Calculated properties

XeF2 on GaN(0001), top Ga atoms three-quarters NH2-terminated and one-quarter NH3-terminated, coverage 0.95 per nm², reacted: split into Xe (unbound) and 2 × F (unbound), 2 Xe-F bonds opened | ωB97M-V//r²SCAN+rVV10 (remark: not checked against measurements; the slab has an unscreened polarization field; other products may be lower) | reactive adsorption energy from the gas (negative if exothermic): -3.31 eV
zinc-blende Ge0.5Si0.5 (space group F-43m), N_i defect, modeled as ordered, q = +1 defects at 1E20/cm³, no phonon scattering by electrons or holes | PBEsol (partly with r²SCAN force constants) + T-matrix and Boltzmann transport (remark: the same calculation in r2SCAN missed its lab check on dopants that give free carriers; rough, as its electronic state depends on the k-points; the real, disordered material conducts heat much less well; rough, as an atom is too loosely held to be harmonic; the force constants are rough) | mean phonon-defect scattering rate (0.5 THz): 0.12 ns⁻¹ | mean phonon-defect scattering rate (1 THz): 6.8 ns⁻¹ | mean phonon-defect scattering rate (1.5 THz): 49 ns⁻¹ | mean phonon-defect scattering rate (2 THz): 40 ns⁻¹ | mean phonon-defect scattering rate (3 THz): 74 ns⁻¹ | mean phonon-defect scattering rate (4 THz): 60 ns⁻¹
Pt substituting for one Ti atom 0.2 Å below the (100) surface of TiN | BEEF-vdW on rescaled rev-vdW-DF2 geometries (remark: the same calculation in rev-vdW-DF2 missed its lab check on pure metals) | substitution energy (Pt taken from solid Pt, Ti returned to solid Ti): 5.16 eV | segregation energy (from the like site 4.2 Å deep, negative if this site is favored): -2.11 eV
WO3 (space group P21/c), Pt on W's site, with the pure elements as reservoirs | r²SCAN with HSE06 band edges (remark: not checked against measurements) | formation energy with Fermi level in mid gap: 9.57 eV | most stable charge with Fermi level in mid gap: -1 e
clean (10-10)-oriented AlN surface, surface Al atom (bonded to H and 3 N; 0.1 Å above the adsorbate-free surface's top heavy atom) beside reacted SiH3(NiPr2) (split into C6H16NSi (on Al and N) and H (on Al)), θ = 1.08 nm⁻² | HSE06 ΔSCF on r²SCAN+rVV10 geometries (remark: its lab check passed, but had no case like this; other products may be lower) | core-level Al 2p3/2 binding-energy shift (relative to the substrate's own line): 0.58 eV
O interstitial defect in the vicinity of the monoclinic HfO2(001)/a-SiO2 interface, 0.1 Å into the amorphous SiO2 from interface 2, bonded to 2 Si at charge 0, bonded to 2 Si at charge -2, Fermi level at the VBM of monoclinic HfO2, against O2 molecules | HSE (remark: one site in one model; includes a wider rearrangement of the stack; the defect moves or rebonds away from this site; its depth differs with its charge; not checked against measurements) | formation energy (charge -2): 4.14 eV
the aqueous oxidation of the Ge-Sn bond of GeH2(OH)-SnH3 (a cluster model of GeSn) by H2O2, 3 further explicit waters, etchant at 1 mol/L, multistep oxidation | LC-ωPBE-D3(BJ)/SMD//B3LYP-D4 (remark: this method missed its lab check) | Gibbs energy of the reactant complex relative to the separated reactants (25 °C): 24.2 kJ/mol | Gibbs energy of the first transition state relative to the separated reactants (Ge-O forms and 2 H transfers, 25 °C): 93.9 kJ/mol | Gibbs energy of the intermediate relative to the separated reactants (adduct, 25 °C): 92.0 kJ/mol | Gibbs energy of the second transition state relative to the separated reactants (Sn-O forms, Ge-Sn breaks and O-O breaks, 25 °C): 146.0 kJ/mol | Gibbs energy of the product complex relative to the separated reactants (25 °C): -343.3 kJ/mol
bare Mo(110), band of the bend of SiH bonded to three Mo (the higher in wavenumber of 2 such; one mode per cell) at the reacting site after the step SiH3(NiPr2) → SiH3* + NiPr2*, 1.1 nm² cell | r²SCAN+rVV10 (remark: such values missed their lab check in r2SCAN+rVV10; the product may have lower forms) | harmonic wavenumber: 661 cm-1 | harmonic wavenumber with D in place of H: 486 cm-1
amorphous InGaZnO_x (In/Ga/Zn molar ratio 3/2/1), Zn atom (neighbours O at 1.87, 1.94, 2.05 and 2.14 Å; nearest metal Ga at 2.91 Å; 2.15 Å from the defect) at an O vacancy with one H 3.1 Å away (charge 0; as H on metal; the missing O was bonded to 2 In and 2 Ga; the metals nearest to the vacant site are Zn at 2.2 Å, In at 2.2 Å, In at 2.3 Å, In at 2.5 Å and Ga at 3.6 Å) | HSE06 on r²SCAN geometries (remark: a learned potential made the glass; it may ionize in a larger cell; this form is never the stable one in HSE06) | net s spin on the atom (in its PAW sphere): 0.005 electrons | net p spin on the atom (in its PAW sphere): 0.007 electrons | net d spin on the atom (in its PAW sphere): 0.010 electrons
the reaction SiH2I2* → SiHI2* + H* on Co/Si-terminated CoSi(100) precovered with 3.4 CO per nm², 1.17 nm² cell | rev-vdW-DF2 (remark: not checked against measurements; an adsorbed state may be short-lived) | reaction energy (each species adsorbed separately): 0.00 eV
m-HfO2, Sn_Hf–Sn_Hf pair, charge +1, spin 1/2, about C1 symmetry, nucleus: O with 3 Hf at 2.03 to 2.16 Å, 2.83 Å from the atom with the most spin | HSE | net p spin on the atom (in its PAW sphere): 0.039 electrons
Ba-doped tetragonal (P42/nmc) HfO2 with Ba on 6.25% of cation sites and compensating vacancies on 3.12% of O sites, coherent with the (001) plane of the polar phase at -2% biaxial strain, in its own most stable orientation, one SQS supercell (Hf30Ba2O62) | HSE06 on r²SCAN+rVV10 geometries (remark: not checked against measurements; the tetragonal cell is distorted, and is tetragonal only on average) | theoretical band gap (counting any defect levels): 5.81 eV
the reaction N2O* → N2* + O* on Rh(111) precovered with 1.9 (MeCp) per nm², 1.57 nm² cell | harmonic transition-state theory on RPBE//rev-vdW-DF2 | log10 of the backward rate constant in s⁻¹ (300 °C, per site at unit coverages): -9.2 | log10 of the reaction probability per collision from the gas (300 °C, if the layer doesn't block it): -4.7
bixbyite Y2O3, Si_Y–Ge_Y pair, charge -2, C1 symmetry, local vibrational mode: the 3rd highest of 3, mainly a stretch of O-Si | r²SCAN | share of the mode's kinetic energy (on an O 1.70 Å from the defect's Si): 0.46 | share of the mode's kinetic energy (on the defect's Si): 0.20 | share of the mode's kinetic energy (on an O 1.65 Å from the defect's Si): 0.11 | share of the mode's kinetic energy (on an O 1.69 Å from the defect's Si): 0.10
ordered Hf0.5Zr0.5O2 (space group Pc), La_Zr–Ga_Hf pair, polar orthorhombic phase, Hf and Zr in alternate (001) planes, charge -1, spin 1/2, about C1 symmetry, nucleus: O with 2 Zr at 2.04 to 2.17 Å and 1 Hf at 2.13 Å, 2.58 Å from the atom with the most spin | HSE (remark: this charge is never the stable one) | net p spin on the atom (in its PAW sphere): 0.034 electrons
product complex for the gas-phase ligand-exchange reaction WH(O)2Cl + AlH3 → WH2(O)2 + AlH2Cl, singlet state | ωB97M-V//ωB97X-D3(BJ) (remark: not checked against measurements) | enthalpy at 298 K relative to the separated reactants: -167.9 kJ/mol